Calculated properties

Within DFT (PBEsol), an Ag_Si center in β-O4SiSr2 (1/4 substitution) is found to have a substitution energy of 12.2 eV. A Sn_Ga center (5-fold site) in Ga2O3 (R3m, No. 160) (1/14 substitution) was studied in LAK (remark: doubtful: it includes the strain energy of another functional's geometry), where its substitution energy equals 3.2 eV. Within PET-OMAD-S (machine-learned potential), a P_Bi center in BiGa2Sb (P-4m2, No. 115) (1/8 substitution) is found to have a substitution energy of -0.6 eV. Within PET-OMAD-S (machine-learned potential), a K_Ba center in cubic perovskite BaMoO3 (1/8 substitution) is found to have a substitution energy of 1.6 eV. Within DFT (PBEsol), an Ag_Co center in BCo2 (I4/mcm, No. 140) (1/16 substitution) is found to have a substitution energy of 2.4 eV. Within HSE06 hybrid DFT, an As_Si center in Mn2SiW (P4/mmm, No. 123) (1/8 substitution) (remark: doubtful: it includes the strain energy of another functional's geometry) is found to have a substitution energy of 1.2 eV. As substituting for S (site 1 of 2) in Cu2CdSiS3Se (Cm) (1 in 12) was studied in DFT (PBEsol), where its substitution energy equals 1.7 eV. Si substituting for W in WPt2 (Immm) (1 in 9) was studied in PET-MAD-S 1.6 (machine-learned potential), where its substitution energy equals 0.4 eV.